Compound, Space group, System, experiment, Theory, Remark, Result
AlCrF5, "C2/c, no. 15", -, -, r2SCAN+U+rVV10, -, calculated E_g 2.53 eV
iron trialuminide, "P4_2/mnm, no. 136", -, FeAl3 (C2/m): linear thermal expansion coefficient = 11.4 10⁻⁶/K (293 K), PBEsol, -, "mean linear thermal expansion coefficient at room temperature (full QHA, PBEsol) 7.4 ppm/°C; PBEsol percentage of the other modes' thermal expansion cancelled at room temperature by phonons that stiffen on expansion 4 %"
TiCo2Zn, "Fm-3m, no. 225", -, -, PBE, -, calculated E_g 0.00 eV
MnTcO4, "Cmmm, no. 65", -, -, r2SCAN, -, ΔH_f -1.83 eV atom⁻¹
ThTiO4, "I4_1/a, no. 88", -, -, r2SCAN, -, density 7.27 g/cc; E_coh 7.41 eV atom⁻¹
Lu2CdSe4, "Fd-3m, no. 227", -, -, r2SCAN+rVV10, -, ΔH_f -1.71 eV atom⁻¹
BiIr2AsS2, "P2_1, no. 4", -, -, r2SCAN+rVV10, -, bulk elastic modulus 159 GPa
EuTiF6, Fm-3m, -, -, r2SCAN, -, max. atomic moment 6.52 Bohr magnetons; μ_0M_s 0.53 T; ferromagnetic stabilization energy relative to the lowest competing magnetic order 17 meV per magnetic atom
MgPdGa2, "Cmcm, no. 63", -, -, r2SCAN, -, ΔH_f -0.48 eV atom⁻¹
CsLiFeS2, "C2/m, no. 12", -, -, r2SCAN, -, max. atomic moment 3.17 Bohr magnetons; μ_0M_s 0.00 T; ferromagnetic stabilization energy relative to the lowest competing magnetic order -21 meV per magnetic atom
aluminium orthophosphate, "Cmcm, no. 63", -, "AlPO4 (trigonal, P3121): density = 2.566 g/cm³ (293 K)", r2SCAN, -, density 3.49 g/cc; E_hull (compound itself excluded from the hull) 55 meV per atom; E_coh 5.86 eV atom⁻¹
CoCrF6, "P-1, no. 2", element: Co, -, PBEsol+U+V (U and V by linear response), -, energy gap at the PBEsol+U+V level 2.75 eV
Co2H, "Pnnm, no. 58", transition: Curie, -, "PBE linear response, Monte Carlo", -, Curie temperature from linear-response exchange parameters 1423 K
Tl2SiS3, "P-1, no. 2", -, band gap = 2.6 eV, HSE06, -, calculated E_g 2.82 eV
Tl2ThUO6, "Fm-3m, no. 225", -, -, r2SCAN+U, -, cell volume per atom 17.1 Å^3/atom
LiNiMn3F12, "Fdd2, no. 43", -, -, r2SCAN+U, the magnetic order is undecided, max. atomic moment 3.37 Bohr magnetons; μ_0M_s 0.81 T; ferromagnetic stabilization energy relative to the lowest competing magnetic order 0.7 meV per magnetic atom